Q: What does LAK on r2SCAN geometries give for an O atom (bonded to 2 In and 1 Ga at 1.85 to 2.19 Å) (the higher in coupling of 2 such) in amorphous InGaZnO4 (defect-free, melt-quenched sample 1) (remark: such values missed their lab check; a learned potential made the glass)?
A: The nuclear quadrupole coupling constant C_Q of ¹⁷O is 4.72 MHz.